Simulation summary

## rutile GeO2 (space group P42/mnm), As on Ge's site next to a vacancy of Ge, charge -2, spin 1/2, about C1 symmetry, nucleus: O with 2 Ge at 1.91 to 1.92 Å, with the most spin
HSE results
l = 1 component of the spin population in the atom's PAW sphere: 0.717 electrons

## an extra C atom in amorphous Ir45Ta55, in one cell, at the highest saddle of the easiest endless path, with nearby atoms Ir 1.99, Ta 2.06, Ta 2.12 Å away
r²SCAN results
remark: a learned potential made the glass
imaginary wavenumber of C with the host held fixed, lowest of its three modes: 238 1/cm
ν_2 of C (fixed host, ν_1 ≤ ν_2 ≤ ν_3): 473 1/cm
vibration frequency of the stiffest of the three carbon modes in a static host: 750 1/cm

## clean (110)-oriented RuAl surface, C atom (bonded to H and 2 C, and to Ru of the surface; one of 4 alike) of intact adsorbed phenol, coverage 1.00 per nm²
RPBE ΔSCF on r2SCAN+rVV10 geometries results
remark: not checked against measurements
core-level C 1s binding-energy shift (relative to C bonded to H and 2 C in gaseous phenol, a weighted mean over 5 such atoms, after adding the adsorbate-free surface's work function): -1.29 eV

## splitting of surface-bound Ta(CH3)3Cl2 into adsorbed Ta(CH2)(CH3)2Cl2 and one hydrogen adatom on the aluminum-terminated (110) face of Al3Ta precovered with 17.9 tantalum atoms per square nanometer, 1.4 nm² cell
rev-vdW-DF2 results
remark: this method missed its lab check on clean surfaces' barriers
transition-state energy relative to the gas-phase reactant: -5.25 eV

## a regular Si-O bond near the interface of amorphous Hf0.5Zr0.5O2 on amorphous SiO2, 1.5 Å into the amorphous SiO2 from interface 1, total charge 0, reaction: Si-O + H2 → Si-H + H-O
r²SCAN results
remark: one path at one site in one model; not checked against measurements
ΔE‡ (forward): 0.74 eV
reverse reaction barrier: 0.84 eV
reaction energy: -0.10 eV

## orthorhombic titanium disilicide (space group Fddd, no. 70), unsupported (010) film with a thickness of 1.24 nm, made, with a the shortest axis and c the longest, 18 atomic layers, both faces Si-terminated and cut 0.72 Å above the next Ti layer, with 4.9 N atoms/nm² adsorbed in an ordered layer on the top face
r²SCAN results
remark: partly reconstructed from the ideal cut
electronic density of states D(E_F) per atom of the conducting material: 0.343 states/(eV atom)

## perovskite BaTiO3 supercell of 8 formula units with 1 Ti replaced by Ga and another 1 by Ta, lowest arrangement found, stress-free, space group Cm, pseudocubic axes a ≤ b ≤ c
DFT-LDA results
remark: the same calculation in r2SCAN+rVV10 missed its lab check; the cell is polar, so this may be a frozen ferroelectric's response
soft-mode wavenumber along a: 117 1/cm
wavenumber of the soft transverse optical phonon polarised along b: 117 1/cm
soft-mode frequency along the c axis: 191 1/cm
relative weight of the soft mode in the phonon part of the permittivity (E ∥ a): 0.21
fractional soft-mode contribution to ε_ion along b: 0.21
c-axis soft-mode contribution normalized to the c-axis ionic dielectric constant: 0.27

## BaTiO3 in the perovskite structure with 2 Na and 2 Nb substituting for Ba and Ti, respectively, per 8 f.u., one quasi-random cell, stress-free, space group Cm, pseudocubic axes a ≤ b ≤ c, single domain at 0 K and fixed strain
r2SCAN+rVV10 with PBEsol's Born charges and ε∞ results
remark: this method missed its lab check; the cell is polar, so this may be a frozen ferroelectric's response; its force constants are noisier than usual
mean static relative permittivity: 96.6
static κ along the a axis: 123
zero-frequency dielectric constant for E ∥ b: 123
static k value in the c direction: 43.5

## a-SiCN:H (21 at.% H, Si46N32C26H28), one Ar atom, at one cell's bottleneck, in a ring of 10 Si, 6 C and 4 N atoms, centred 1.69 Å from the nearest atom of the undisturbed glass, closest contact Ar to H 2.24 Å
r2SCAN+rVV10 results
remark: not checked against measurements; the glass is a bond-switching model
E_a for permeation (highest transition state on the easiest route through the glass vs. the free gas): 0.82 eV
percolation barrier for diffusion through the glass, measured from the deepest site: 1.00 eV
permeation-barrier zero-point correction ΔE_ZPE: 0.02 eV

## non-crystalline In–Ga–Zn oxide with [In]:[Ga]:[Zn] = 3:1:1, O atom (bonded to 3 In; 2.52 Å from the defect) at an O vacancy with one H 2.8 Å away (charge -1; as H on metal; the missing O was bonded to 3 In and 1 Ga; the metals nearest to the vacant site are Ga at 1.4 Å, In at 2.0 Å, In at 2.5 Å, In at 3.6 Å and Ga at 3.9 Å)
HSE06 on r2SCAN geometries results
remark: such values missed their lab check; a learned potential made the glass; metals trap two of the electrons, and in HSE06 such forms are almost never as stable as charge +1
¹⁷O QCC (C_Q): 4.94 MHz

## sapphire (aluminum(III) oxide), Be(Al), charge +1, spin 1, about C1 symmetry
DD-PBE0 on HSE06 geometries results
N↑ − N↓ summed over all Al atoms: -0.04 electrons
N↑ − N↓ summed over all Be atoms: 0.00 electrons
N↑ − N↓ summed over all O atoms: 2.04 electrons

## amorphous InGaZnO4 with a surface OH density of 6.9 nm⁻², band of the O-H stretch of hydrogen-bonded OH bonded to two Zn (one mode per cell) at the reacting site after the step O-H* + AlMe3 → O-AlMe2* + CH4, 1.2 nm² cell
r2SCAN+rVV10 results
remark: not checked against measurements; one small patch, and a learned potential made the glass; the product may have lower forms
IR intensity per cell from the dynamic dipole normal to the surface: 25 km/mol

## wurtzite gallium mononitride (space group P6_3mc, no. 186), (Sc(Ga)–N(i)) defect complex, net spin 1 μB at charge +2 and 2 μB at charge +1
r²SCAN results
remark: the carrier changes its orbital on the way; one charge would lose its carrier to a band; from an extrapolated curve; such barriers missed their lab check, and real ones can be far lower
hole capture barrier from Marcus theory (initial charge state +1): 0.29 eV

## (110) face of GaAs with no preadsorbed species, etch step *GaBr + Br2(g) → *GaBr-Br + Br (on 1 As), where Br is shared with Ga (Br2 splitting its Br-Br bond; once the site has reacted with 1 Br2), 1.35 nm² cell
HSE06-D3(BJ)//r2SCAN+rVV10 results
remark: its k-points omit Γ, so the gap may be too wide; the molecule first splits at other atoms; the saddle covers only a later part of the step
computed transition-state bandgap of the thin slab with surface states: 1.90 eV

## O-deficient site (V_O) with added N close to the a-La2O3/a-SiO2 interface, 0.5 Å into the amorphous La2O3 from interface 1
HSE results
remark: one site in one model; shallow levels aren't counted; includes a wider rearrangement of the stack; a more oxidized form may be more stable
stable charge state at the VBM of amorphous La2O3: 3 e
stable defect charge for the Fermi level at the bottom of the conduction band of amorphous La2O3: -1 e

## cubic zinc monoselenide (space group F-43m, no. 216), in tension along [110], other stresses relaxed
r²SCAN results
d(Zn–Se) of the most stretched bond at tensile strain ε = 12.5%: 2.560 Å
d(Zn–Se) of the most stretched bond at tensile strain ε = 15%: 2.587 Å
d(Zn–Se) of the most stretched bond at tensile strain ε = 17.5%: 2.615 Å
d(Zn–Se) of the most stretched bond at tensile strain ε = 20%: 2.644 Å
d(Zn–Se) of the most stretched bond at tensile strain ε = 22.5%: 2.673 Å
d(Zn–Se) of the most stretched bond at tensile strain ε = 25%: 2.704 Å